Q: What does DFT (r2SCAN) give for a Ga atom (bonded to 4 O; 3.30 Å from the defect) at interstitial H (charge -1; as H on metal; nearest metals Zn at 1.7 Å, Zn at 1.8 Å, Zn at 1.9 Å, Zn at 2.6 Å and Zn at 3.3 Å) in amorphous Ga-Zn oxide (Ga:Zn = 1:2) (remark: not checked against measurements; a learned potential made the glass; usually not the lowest form at this charge; without the cell's charged background, about 0.2 eV higher per unit of positive charge; with the core hole its sign may differ)?
A: The ΔE_B(Ga 1s, initial state) with respect to the pristine-film Ga average is -0.33 eV and the Ga 1s BE shift (initial state only, same atom, defective minus pristine) is -0.01 eV.